Simulation summary

Compound	Symmetry	System	Functional	Remark	Result	observed
trigonal Ti6C	P-31m	-	DFT-r2SCAN	-	calculated VBM–CBM gap 0.00 eV	-
tetragonal Ca2ZrPt7P3	I-4m2	-	SG4	-	DOS near E_F (about ±0.4 eV) 0.348 states/eV per atom	-
trigonal Pb4GeSi7	P3m1	-	DFT (LDA)	-	DOS near E_F (about ±0.4 eV) 0.368 states/eV per atom	-
tetragonal Li2BeSnSe4	I-4	under 0.5 GPa	DFT-PBEsol	-	calculated VBM–CBM gap 1.86 eV	-
FeRhPtAu5	Pmm2	-	SOGGA	-	DOS near E_F (about ±0.2 eV) 0.660 states/eV per atom; spin polarisation of the electronic states near the Fermi level -40.20 %; maximum site-projected spin moment 3.159 Bohr magnetons	-
CaFeCl5	C2/c	-	DFT-PBEsol	not the ground state	magnetic moment per atom 0.71 Bohr magnetons per atom	-
tetragonal SmLa2O4Cl	P4/mmm	-	DFT-PBEsol	-	volume 18.1 Å³ per atom	-
Ce3FeSn	Pm-3m	-	DFT-PBEsol	-	ρ 7.962 g/cm3; average nearest-neighbour interatomic distance 2.700 Å; lattice constant a 4.988 Å; average nearest-neighbor distance at the 2-coordinate Ce site 2.494 Å	-
rhombohedral HgCdSTe	R3m	(0001) biaxial strain, ε = -1%	DFT-r2SCAN	-	energy difference ΔE with respect to the unstrained lattice 1.642 meV per atom; half-trace of the in-plane stress tensor (compression negative) -0.790 GPa	-
β-PbO	Pbcm	-	DFT-HSE06	-	threshold energy for strong absorption (10 per micrometer) 3.501 eV; R(589 nm) 19.69 %; index of refraction at 589 nm 2.595; extinction coefficient κ (λ = 589 nm) 0.000; index of refraction at 193 nm 1.882; extinction coefficient κ (λ = 193 nm) 1.552	refractive index = 2.51 (massicot, at 589 nm)
Ba3NaTa4Ir4	I4mm	-	DFT-PBEsol	-	formation energy from the elements -0.19 eV per atom	-
orthorhombic Mo2Co3Si4	Imm2	(001) biaxial strain, ε = +3.6%	DFT-r2SCAN	-	calculated VBM–CBM gap 0.00 eV	-
monoclinic C5H5FBrN	P21/m	under 1.5 GPa	r2SCAN+D3(BJ)	-	electron band mass 1.85 m₀	-
monoclinic Sn4H8N2S2	C2/c	-	rVV10	-	electron band mass 0.62 m₀	-
monoclinic Cu2Ga2S3Te	C2	-	DFT (LDA)	-	formation energy from the elements -0.53 eV per atom	-
C24H15F6O8AsS8	P-1	-	r2SCAN+rVV10	-	calculated direct band gap 0.180 eV	-
cubic Ba2BiAsO6	Fm-3m	-	DFT (LDA)	doubtful	directionally averaged hole effective mass (harmonic mean) 0.763 m₀	-
monoclinic La8Pt2Se2TeS3	C2/m	(100) biaxial strain, ε = -1.5%	HISS	-	DOS near E_F (about ±0.4 eV) 0.455 states/eV per atom; energy difference ΔE with respect to the unstrained lattice 7.252 meV per atom; half-trace of the in-plane stress tensor (compression negative) -2.945 GPa	-
tetragonal Co3In2	P4/mmm	-	DFT-PBEsol	-	magnetic moment per atom 0.40 Bohr magnetons per atom	-
cubic TiVFeCo	F-43m	(001) biaxial strain, ε = +0.8%	DFT-PBEsol	-	DOS near E_F (about ±0.2 eV) 0.965 states/eV per atom; Fermi velocity averaged over the Fermi surface 2.322 10⁵ m/s; spin polarisation of the electronic states near the Fermi level 58.21 %; maximum site-projected spin moment 1.039 Bohr magnetons; energy difference ΔE with respect to the unstrained lattice 1.071 meV per atom; half-trace of the in-plane stress tensor (compression negative) 2.196 GPa	-
trigonal In4Al2P5As	P3m1	+1.6% biaxial (0001) strain at constant perpendicular cell length	PET-OMAD-S (machine-learned potential)	-	energy difference ΔE with respect to the unstrained lattice 5.958 meV per atom; half-trace of the in-plane stress tensor (compression negative) 2.403 GPa	-
tetragonal Ti5TaSb2	P-4m2	-1% strain applied along the [001] axis	MS2	doubtful: the average over energy may be far from the value at the Fermi level itself, and can even change the other way	DOS near E_F (about ±0.2 eV) 1.515 states/eV per atom	-
trigonal Cd3Hg2ZnTe6	P3m1	(0001) biaxial strain, ε = +1.6%	Stillinger-Weber (force field)	-	energy difference ΔE with respect to the unstrained lattice 4.165 meV per atom; half-trace of the in-plane stress tensor (compression negative) 1.251 GPa	-
orthorhombic TaNbAl6	Cmmm	-	DFT-r2SCAN	-	lattice constant a 5.423 Å; cell length b 16.27 Å; c 8.541 Å; ρ 5.761 g/cm3; average nearest-neighbour interatomic distance 2.709 Å	-
trigonal Ga2AlAs2Sb	P3m1	-	DFT (LDA)	-	calculated VBM–CBM gap 0.00 eV	-
Nb2Co3Al	P4/mmm	-	vdW-DF-C09	-	calculated VBM–CBM gap 0.00 eV	-
TiRuO3	R3c	-	MACE-MPA-0 (machine-learned potential)	-	volume 10.4 Å³ per atom	-
orthorhombic Ti4Pt2Si3Ge	Amm2	-	DFT-HSE06	-	formation energy from the elements -0.93 eV per atom	-
rhombohedral Be2Zn3S4Te	R3m	-	WC	doubtful: it includes the strain energy of another functional's geometry	formation energy from the elements -0.74 eV per atom	-
Hg4MnSe4Te	I-4	-	DFT (LDA)	-	magnetic moment per atom 0.49 Bohr magnetons per atom	-
tetragonal Ce3Ni2B2N3	I4/mmm	(001) biaxial strain, ε = -0.5%	DFT-r2SCAN	-	perpendicular strain ε_⊥ along the (001) normal 0.324 %	-
La3Ru2NiSn3	P-62m	-	MACE-MPA-0 (machine-learned potential)	without LO-TO splitting	top zone-centre optical mode 159 cm^-1	-